Q: What does transition-state theory with Eckart tunneling on PW6B95-D3(BJ)//ωB97X-D3(BJ) give for the gas-phase protolysis Al(CH3)3 + CH3OH → Al(CH3O)(CH3)2 + CH4 (remark: the same calculation in ωB97M-V missed its lab check on rates; overstated, as the saddle lies below the reactants)?
A: The log₁₀ of the rate coefficient in cm³ molecule⁻¹ s⁻¹ at 100 °C in the high-pressure limit is -11.9, the log₁₀ of the rate coefficient in cm³ molecule⁻¹ s⁻¹ at 200 °C in the high-pressure limit is -12.3, the log₁₀ of the rate coefficient in cm³ molecule⁻¹ s⁻¹ at 300 °C in the high-pressure limit is -12.5 and the log₁₀ of the rate coefficient in cm³ molecule⁻¹ s⁻¹ at 400 °C in the high-pressure limit is -12.6.

Task: estimate the transition-state theory with Eckart tunneling on ωB97M-V//ωB97X-D3(BJ) result for the gas-phase reaction MoOF4 + SiF(OH)(OSiH3)2 → Mo(OSiF(OSiH3)2)(OH)F4 (second reactant: a molecular model of a silanol beside a fluoride; surface modeled: silica) (remark: not checked against measurements).
Answer: log₁₀ of the rate coefficient in cm³ molecule⁻¹ s⁻¹ at 100 °C in the high-pressure limit -28.8, log₁₀ of the rate coefficient in cm³ molecule⁻¹ s⁻¹ at 200 °C in the high-pressure limit -26.4, log₁₀ of the rate coefficient in cm³ molecule⁻¹ s⁻¹ at 300 °C in the high-pressure limit -24.7 and log₁₀ of the rate coefficient in cm³ molecule⁻¹ s⁻¹ at 400 °C in the high-pressure limit -23.5

Task: estimate the transition-state theory with Eckart tunneling on PW6B95-D3(BJ)//ωB97X-D3(BJ) result for the formation of Mo(OH)2F4 from MoOF4 and H2O via gas-phase addition (remark: not checked against measurements; may be far slower at low pressure).
Answer: log₁₀ of the rate coefficient in cm³ molecule⁻¹ s⁻¹ at 100 °C in the high-pressure limit -27.7, log₁₀ of the rate coefficient in cm³ molecule⁻¹ s⁻¹ at 200 °C in the high-pressure limit -24.7, log₁₀ of the rate coefficient in cm³ molecule⁻¹ s⁻¹ at 300 °C in the high-pressure limit -22.7 and log₁₀ of the rate coefficient in cm³ molecule⁻¹ s⁻¹ at 400 °C in the high-pressure limit -21.2

Task: estimate the transition-state theory with Eckart tunneling on r²SCAN-D4//ωB97X-D3(BJ) result for the gas-phase oxidative addition Ir(acac)(cod) + NH3 → IrH(acac)(NH2)(cod) (acac: acetylacetonate, cod: 1,5-cyclooctadiene) (remark: the same calculation in ωB97M-V missed its lab check on rates; may be far slower at low pressure).
Answer: log₁₀ of the rate coefficient in cm³ molecule⁻¹ s⁻¹ at 100 °C in the high-pressure limit -29.8, log₁₀ of the rate coefficient in cm³ molecule⁻¹ s⁻¹ at 200 °C in the high-pressure limit -26.4, log₁₀ of the rate coefficient in cm³ molecule⁻¹ s⁻¹ at 300 °C in the high-pressure limit -24.1 and log₁₀ of the rate coefficient in cm³ molecule⁻¹ s⁻¹ at 400 °C in the high-pressure limit -22.4

Q: What does transition-state theory with Eckart tunneling on r²SCAN-D4//ωB97X-D3(BJ) give for the gas-phase abstraction reaction of H atoms with NiCl2 to give NiCl and HCl (remark: not checked against measurements; in ωB97M-V at 300 °C it's limited by collisions, so only an upper bound; overstated, as the saddle lies below the reactants)?
A: The log₁₀ of the rate coefficient in cm³ molecule⁻¹ s⁻¹ at 100 °C in the high-pressure limit is -8.7, the log₁₀ of the rate coefficient in cm³ molecule⁻¹ s⁻¹ at 200 °C in the high-pressure limit is -8.6, the log₁₀ of the rate coefficient in cm³ molecule⁻¹ s⁻¹ at 300 °C in the high-pressure limit is -8.6 and the log₁₀ of the rate coefficient in cm³ molecule⁻¹ s⁻¹ at 400 °C in the high-pressure limit is -8.5.

Task: estimate the transition-state theory with Eckart tunneling on r²SCAN-D4//ωB97X-D3(BJ) result for the gas-phase reaction SiCl4 + H2O → SiCl3OH + HCl (remark: the same calculation in ωB97M-V missed its lab check on rates).
Answer: log₁₀ of the rate coefficient in cm³ molecule⁻¹ s⁻¹ at 100 °C in the high-pressure limit -24.0, log₁₀ of the rate coefficient in cm³ molecule⁻¹ s⁻¹ at 200 °C in the high-pressure limit -21.6, log₁₀ of the rate coefficient in cm³ molecule⁻¹ s⁻¹ at 300 °C in the high-pressure limit -20.0 and log₁₀ of the rate coefficient in cm³ molecule⁻¹ s⁻¹ at 400 °C in the high-pressure limit -18.9

Q: What does transition-state theory with Eckart tunneling on r²SCAN-D4//ωB97X-D3(BJ) give for the gas-phase abstraction Ru(cymene)(chd) + OH → Ru(cyclo[C(CH(CH3)2)CHCHC(CH2)CHCH])(chd) + H2O (chd: 1,3-cyclohexadiene, cymene: p-cymene) (remark: not checked against measurements; overstated, as the saddle lies below the reactants)?
A: The log₁₀ of the rate coefficient in cm³ molecule⁻¹ s⁻¹ at 100 °C in the high-pressure limit is -9.3, the log₁₀ of the rate coefficient in cm³ molecule⁻¹ s⁻¹ at 200 °C in the high-pressure limit is -9.2, the log₁₀ of the rate coefficient in cm³ molecule⁻¹ s⁻¹ at 300 °C in the high-pressure limit is -9.2 and the log₁₀ of the rate coefficient in cm³ molecule⁻¹ s⁻¹ at 400 °C in the high-pressure limit is -9.1.

Q: What does transition-state theory with Eckart tunneling on ωB97M-V//ωB97X-D3(BJ) give for the gas-phase abstraction reaction of Cl atoms with Al(CH3)2Cl to give Al(CH2)(CH3)Cl and HCl (remark: in ωB97M-V at 300 °C it's limited by collisions, so only an upper bound; overstated, as the saddle lies below the reactants; the pair may be trapped as a complex)?
A: The log₁₀ of the rate coefficient in cm³ molecule⁻¹ s⁻¹ at 100 °C in the high-pressure limit is -9.4, the log₁₀ of the rate coefficient in cm³ molecule⁻¹ s⁻¹ at 200 °C in the high-pressure limit is -9.4, the log₁₀ of the rate coefficient in cm³ molecule⁻¹ s⁻¹ at 300 °C in the high-pressure limit is -9.6 and the log₁₀ of the rate coefficient in cm³ molecule⁻¹ s⁻¹ at 400 °C in the high-pressure limit is -9.7.

Task: estimate the transition-state theory with Eckart tunneling on r²SCAN-D4//ωB97X-D3(BJ) result for the gas-phase reaction Ru(C2H5)Cp(CO)2 + Si(OH)(NH2)3 → Ru(OSi(NH2)3)(C2H5)(CO)2 + CpH (second reactant: a molecular model of a silanol on nitride; surface modeled: silicon nitride) (remark: not checked against measurements; another of the model's groups binds in the highest saddle, which may lie too low; part of the path wasn't followed, so the barrier may be higher).
Answer: log₁₀ of the rate coefficient in cm³ molecule⁻¹ s⁻¹ at 100 °C in the high-pressure limit -24.8, log₁₀ of the rate coefficient in cm³ molecule⁻¹ s⁻¹ at 200 °C in the high-pressure limit -23.2, log₁₀ of the rate coefficient in cm³ molecule⁻¹ s⁻¹ at 300 °C in the high-pressure limit -22.2 and log₁₀ of the rate coefficient in cm³ molecule⁻¹ s⁻¹ at 400 °C in the high-pressure limit -21.4

Q: What does transition-state theory with Eckart tunneling on r²SCAN-D4//ωB97X-D3(BJ) give for the gas-phase oxidative addition Pt(CH3)2(cod) + NH3 → PtH(CH3)2(NH2)(cod) (cod: 1,5-cyclooctadiene) (remark: the same calculation in ωB97M-V missed its lab check on rates; may be far slower at low pressure)?
A: The log₁₀ of the rate coefficient in cm³ molecule⁻¹ s⁻¹ at 100 °C in the high-pressure limit is -40.3, the log₁₀ of the rate coefficient in cm³ molecule⁻¹ s⁻¹ at 200 °C in the high-pressure limit is -34.6, the log₁₀ of the rate coefficient in cm³ molecule⁻¹ s⁻¹ at 300 °C in the high-pressure limit is -30.9 and the log₁₀ of the rate coefficient in cm³ molecule⁻¹ s⁻¹ at 400 °C in the high-pressure limit is -28.2.

Q: What does transition-state theory with Eckart tunneling on PBE0-D3(BJ)//ωB97X-D3(BJ) give for the gas-phase reaction NbF5 + N2H4 → Nb(NH2NH)F4 + HF (remark: the same calculation in ωB97M-V missed its lab check on rates; the pair may be trapped as a complex)?
A: The log₁₀ of the rate coefficient in cm³ molecule⁻¹ s⁻¹ at 100 °C in the high-pressure limit is -16.6, the log₁₀ of the rate coefficient in cm³ molecule⁻¹ s⁻¹ at 200 °C in the high-pressure limit is -16.2, the log₁₀ of the rate coefficient in cm³ molecule⁻¹ s⁻¹ at 300 °C in the high-pressure limit is -15.9 and the log₁₀ of the rate coefficient in cm³ molecule⁻¹ s⁻¹ at 400 °C in the high-pressure limit is -15.6.

Q: What does transition-state theory with Eckart tunneling on ωB97M-V//ωB97X-D3(BJ) give for the silylation channel of the gas-phase Al(CH3)3 + SiHCl3 reaction leading to Al(SiCl3)(CH3)2 + CH4 (remark: not checked against measurements)?
A: The log₁₀ of the rate coefficient in cm³ molecule⁻¹ s⁻¹ at 100 °C in the high-pressure limit is -31.2, the log₁₀ of the rate coefficient in cm³ molecule⁻¹ s⁻¹ at 200 °C in the high-pressure limit is -27.8, the log₁₀ of the rate coefficient in cm³ molecule⁻¹ s⁻¹ at 300 °C in the high-pressure limit is -25.5 and the log₁₀ of the rate coefficient in cm³ molecule⁻¹ s⁻¹ at 400 °C in the high-pressure limit is -23.8.

Q: What does transition-state theory with Eckart tunneling on PBE0-D3(BJ)//ωB97X-D3(BJ) give for the gas-phase abstraction reaction of H atoms with RhCl3 to give RhCl2 and HCl (remark: not checked against measurements; in ωB97M-V at 300 °C it's limited by collisions, so only an upper bound; a ground state's spin is unsure; needs a change of spin, so may be far slower; overstated, as the saddle lies below the reactants)?
A: The doublet-channel log_10[k∞(100 °C)/(cm³ molecule⁻¹ s⁻¹)] is -8.7, the doublet-channel log_10[k∞(200 °C)/(cm³ molecule⁻¹ s⁻¹)] is -8.6, the doublet-channel log_10[k∞(300 °C)/(cm³ molecule⁻¹ s⁻¹)] is -8.6 and the doublet-channel log_10[k∞(400 °C)/(cm³ molecule⁻¹ s⁻¹)] is -8.5.

Task: estimate the transition-state theory with Eckart tunneling on ωB97M-V//ωB97X-D3(BJ) result for the oxidative addition reaction PtCl2(CO) + HCl → PtHCl3(CO) in the gas phase (remark: this method missed its lab check on rates; may be far slower at low pressure).
Answer: log₁₀ of the rate coefficient in cm³ molecule⁻¹ s⁻¹ at 100 °C in the high-pressure limit -15.8, log₁₀ of the rate coefficient in cm³ molecule⁻¹ s⁻¹ at 200 °C in the high-pressure limit -15.2, log₁₀ of the rate coefficient in cm³ molecule⁻¹ s⁻¹ at 300 °C in the high-pressure limit -14.8 and log₁₀ of the rate coefficient in cm³ molecule⁻¹ s⁻¹ at 400 °C in the high-pressure limit -14.5

Q: What does transition-state theory with Eckart tunneling on PW6B95-D3(BJ)//ωB97X-D3(BJ) give for the gas-phase ligand exchange Ir(acac)(cod) + BH3 → IrH(cod) + BH2OC(CH3)(CHC(CH3)(O)) (acac: acetylacetonate, cod: 1,5-cyclooctadiene) (remark: not checked against measurements; overstated, as the saddle lies below the reactants; the pair may be trapped as a complex)?
A: The log₁₀ of the rate coefficient in cm³ molecule⁻¹ s⁻¹ at 100 °C in the high-pressure limit is -9.3, the log₁₀ of the rate coefficient in cm³ molecule⁻¹ s⁻¹ at 200 °C in the high-pressure limit is -9.3, the log₁₀ of the rate coefficient in cm³ molecule⁻¹ s⁻¹ at 300 °C in the high-pressure limit is -9.5 and the log₁₀ of the rate coefficient in cm³ molecule⁻¹ s⁻¹ at 400 °C in the high-pressure limit is -9.9.

Task: estimate the transition-state theory with Eckart tunneling on r²SCAN-D4//ωB97X-D3(BJ) result for the silylation channel of the gas-phase TaCl5 + SiH4 reaction leading to Ta(SiH3)Cl4 + HCl (remark: not checked against measurements).
Answer: log₁₀ of the rate coefficient in cm³ molecule⁻¹ s⁻¹ at 100 °C in the high-pressure limit -32.2, log₁₀ of the rate coefficient in cm³ molecule⁻¹ s⁻¹ at 200 °C in the high-pressure limit -28.0, log₁₀ of the rate coefficient in cm³ molecule⁻¹ s⁻¹ at 300 °C in the high-pressure limit -25.2 and log₁₀ of the rate coefficient in cm³ molecule⁻¹ s⁻¹ at 400 °C in the high-pressure limit -23.2